Computed values

1. nickel monosilicide (NiSi) (Pnma, no. 62), magnesium atoms randomly occupying silicon lattice sites, 3.1 defects per 100 lattice sites, i.e. 6% of the Si sublattice: r2SCAN on PBEsol geometries density of states at the Fermi level 0.23 states/(eV atom)
2. initially bare Cu(111), then modified (added N: 6.1 per nm²), recoil ejection of N from the surface, kick along the outward normal to the N atom, which has 4 N-Cu bonds to the surface and lies 0.16 Å below the highest atom, 0.66 nm² cell at 0 K, one trajectory after a recoil of 6.124 eV: r2SCAN molecular dynamics ΔE_pot at 86.74 fs 5.43 eV, ΔE_pot at 109.2 fs 5.52 eV
3. amorphous In-Ga oxide (In:Ga = 2:1), O atom (bonded to 2 In and 1 Ga; 2.99 Å from the defect) at an O vacancy holding one H (charge +1; as H on metal; the missing O was bonded to 2 In and 1 Ga; nearest metals In at 1.9 Å, Ga at 2.0 Å, In at 2.5 Å, In at 3.4 Å and In at 3.4 Å): DFT-r2SCAN (remark: not checked against measurements; a learned potential made the glass; without the cell's charged background, about 0.2 eV higher per unit of positive charge; with the core hole its sign may differ) initial-state O 1s core-level shift (CLS) from the mean O binding energy in the defect-free film 0.49 eV, initial-state ΔBE(O 1s) vs. the same atom without the defect 0.05 eV
4. substitutional Ni at the Rh site of the Σ5 (310)[001] symmetric tilt grain boundary in CsCl-type RhAl, solute coverage of one atom per 0.84 nm²: DFT-PBEsol (remark: not checked against measurements) min E_seg vs. substitutional solute in bulk RhAl (E_seg < 0: segregation favored) -0.60 eV
5. β-ZrF4(100) + 1 ZrF4 unit, reaction Zr* + 4 F* + 4 HNMe2(g) → Zr(NMe2)4(g) + 4 HF(g) at the added Zr atom (originally bonded to 6 F), cell area 1.54 nm²: r2SCAN+rVV10 (remark: this method missed its lab check on which materials etch) overall reaction energy per atom removed 6.95 eV
6. non-crystalline In-Ga oxide of metal composition In:Ga = 1:5, Ga atom (bonded to 4 O; to 5 O without the defect; 2.19 Å from the defect) at an O vacancy with one H 3.0 Å away (charge -1; as H on metal; the missing O was bonded to 3 Ga; the metals nearest to the vacant site are Ga at 1.4 Å, Ga at 1.7 Å, Ga at 2.2 Å, Ga at 3.5 Å and Ga at 3.5 Å): HSE06 on r2SCAN geometries (remark: such values missed their lab check; a learned potential made the glass; metals trap two of the electrons, and in HSE06 such forms are almost never as stable as charge +1; includes a lasting rearrangement of the glass) C_Q(⁷¹Ga) 17.0 MHz
7. boron nitride (BN) (F-43m, no. 216), point defect N_B, charge +1, spin 1/2, about C3v symmetry, nucleus: N with 3 B at 1.51 Å, with the most spin: r2SCAN on HSE06 geometries (remark: in a test radical the isotropic part was over 25% off the all-electron value) isotropic ¹⁴N hfcc 85.4 MHz, ¹⁴N anisotropic hyperfine constant b (A∥ = a + 2b) 31.8 MHz
8. reaction of Hf(NH2)2F2 with NH3 to form Hf(NH2)3F and HF in the gas phase: collision-limit rate theory on PW6B95-D3(BJ)//ωB97X-D3(BJ) (remark: the same calculation in ωB97M-V missed its lab check on rates; no saddle was found, and the real rate may be far lower) upper bound on log10 k_HPL at 100 °C (k in cm³/molecule/s) -25.9, upper bound on log10 k_HPL at 200 °C (k in cm³/molecule/s) -22.4, upper bound on log10 k_HPL at 300 °C (k in cm³/molecule/s) -20.1, upper bound on log10 k_HPL at 400 °C (k in cm³/molecule/s) -18.4